Compound, Symmetry, System, Functional, Mean radial displacement of the defect's first coordination shell (positive outward) [Å], Largest atomic shift in the host crystal [Å]
Al3Zr4, "Cmmm, orthorhombic", "neutral zirconium-on-aluminum antisite defect (Zr_Al), calculated in a cell of 28 atoms", GGA-PBE, 0.036, 0.059
ordered Mg0.5Zn0.5O, "P3m1, trigonal", "neutral missing magnesium atom (V_Mg), 36-atom supercell at -1% (0001) epitaxial strain", GGA-PBE, 0.225, 0.261
FeNi6Pt, "P4/mmm, tetragonal", "neutral platinum-on-nickel antisite defect (Pt_Ni) (next to 4 Fe and 8 Ni), calculated in a cell of 32 atoms", GGA-PBEsol, 0.052, 0.055
Zn4Se2TeS, I-42m, "neutral Se vacancy, 32-atom cell", r2SCAN meta-GGA, -0.072, 0.948
GaAlP2, I-42d, "neutral Al vacancy, 32-atom cell", GGA-PBEsol, -0.124, 0.141
MgPbSeTe, "R3m, rhombohedral", "neutral tellurium-on-lead antisite defect (Te_Pb), calculated in a cell of 28 atoms", r2SCAN meta-GGA, 0.047, 0.455
rhombohedral chromium(III) chloride, "R-3, rhombohedral", "neutral missing chromium atom (V_Cr), calculated in a cell of 32 atoms", rVV10, 0.064, 0.181
6H-perovskite Ba3CaO9Ru2, -, "neutral missing ruthenium atom (V_Ru), calculated in a cell of 30 atoms", r2SCAN meta-GGA, 0.054, 0.393
ordered InP0.5As0.5, "I-42d, tetragonal", "neutral indium-on-arsenic antisite defect (In_As), calculated in a cell of 32 atoms", GGA-PBEsol, 0.135, 0.136
Ag2O4Zn, "I41/amd, tetragonal", "neutral silver-on-zinc antisite defect (Ag_Zn), calculated in a cell of 28 atoms", GGA-PBEsol, 0.155, 0.158
molybdenum mononitride, "P63/mmc, hexagonal", "neutral missing molybdenum atom (V_Mo) (site 2 of 2), calculated in a cell of 32 atoms", GGA-PBE, 0.008, 0.095
C6MoSi2Ti3, "C2, monoclinic", "neutral missing carbon atom (V_C) (site 1 of 3), calculated in a cell of 36 atoms", r2SCAN meta-GGA, -0.076, 0.149
Al3O6Ti, "R3, rhombohedral", "neutral missing aluminum atom (V_Al) (site 1 of 3), calculated in a cell of 40 atoms", GGA-PBEsol, 0.168, 0.324
niobium digermanide, "P3212, trigonal", "neutral niobium-on-germanium antisite defect (Nb_Ge), calculated in a cell of 27 atoms", GGA-PBE, 0.012, 0.103
C5Hf8, "R-3m, rhombohedral", "neutral missing hafnium atom (V_Hf) (4-fold site), calculated in a cell of 26 atoms", GGA-PBEsol, 0.093, 0.117
As2Cs2Si, "Ibam, orthorhombic", "neutral arsenic-on-silicon antisite defect (As_Si), calculated in a cell of 30 atoms", GGA-PBEsol, 0.132, 0.160